DFT results

DFT (LDA) gives Si2CO6 (C2) (+1.2% uniaxial strain along [010]) an a of 7.461 Å, a unit cell dimension b of 4.860 Å, a cell parameter along the c axis of 5.020 Å, a calculated density of 2.997 g cm⁻³, an average distance from each atom to its closest neighbor of 1.480 Å and a smallest first-neighbour distance of silicon of 1.605 Å.
DFT (LDA) gives Pb2TiHfO6 (Pmm2) (ε_biax = -2% in the (001) plane) an a of 3.902 Å, a unit cell dimension b of 7.717 Å, a cell parameter along the c axis of 4.261 Å, a calculated density of 9.535 g cm⁻³, an average distance from each atom to its closest neighbor of 2.016 Å and a smallest first-neighbour distance of titanium of 1.767 Å.